Simulation summary

When a random solid solution of Ba2Ir0.733Sn0.267O4 (I4/mmm) is calculated with DFT (r2SCAN), the ΔE_mix is -0.6 meV atom⁻¹, the alloy interaction parameter is -0.022 eV per shared site, the net spin magnetic moment per atom is 0.10 μB per atom, the mass density is 7.74 g/cc and the volume in excess of the Vegard's law prediction is 0.1 %.
We ran DFT (r2SCAN) on a random alloy of La0.65Y0.35NbO4 (C2/c) and found that its ΔE_mix is 9.2 meV atom⁻¹, its alloy interaction parameter is 0.243 eV per shared site, its mass density is 5.75 g/cc and its volume in excess of the Vegard's law prediction is 0.1 %.
When a random solid solution of Nb3Si1.5B0.5 (P4/mbm) is calculated with DFT (r2SCAN), the ΔE_mix is 33.6 meV atom⁻¹, the alloy interaction parameter is 0.449 eV per shared site, the mass density is 7.17 g/cc and the volume in excess of the Vegard's law prediction is 0.5 %.
When a random solid solution of BaIr0.75Rh0.25In2 (Cmcm) is calculated with DFT (r2SCAN), the ΔE_mix is 0.3 meV atom⁻¹, the alloy interaction parameter is 0.007 eV per shared site, the mass density is 8.48 g/cc and the volume in excess of the Vegard's law prediction is 0.1 %.
We ran DFT (r2SCAN) on a random solid solution of Ca0.25Y0.75Mo6S8 (R-3) and found that its ΔE_mix is 0.1 meV atom⁻¹, its alloy interaction parameter is 0.011 eV per shared site, its mass density is 5.49 g/cc and its volume in excess of the Vegard's law prediction is 0.0 %.
When a random solid solution of Co0.75Zn0.25Pt (P4/mmm) is calculated with DFT (r2SCAN), the ΔE_mix is 22.1 meV atom⁻¹, the alloy interaction parameter is 0.236 eV per shared site, the net spin magnetic moment per atom is 0.93 μB per atom, the mass density is 15.55 g/cc and the volume in excess of the Vegard's law prediction is 0.6 %.
We ran DFT (r2SCAN) on a random solid solution of Ir0.746Rh0.254 (Fm-3m) and found that its ΔE_mix is -17.9 meV atom⁻¹, its alloy interaction parameter is -0.094 eV per shared site, its mass density is 20.01 g/cc and its volume in excess of the Vegard's law prediction is -0.1 %.
We ran DFT (r2SCAN) on a random solid solution of RuSi0.233Al0.767 (Pm-3m) and found that its ΔE_mix is -51.4 meV atom⁻¹, its alloy interaction parameter is -0.574 eV per shared site, its mass density is 8.20 g/cc and its volume in excess of the Vegard's law prediction is -0.4 %.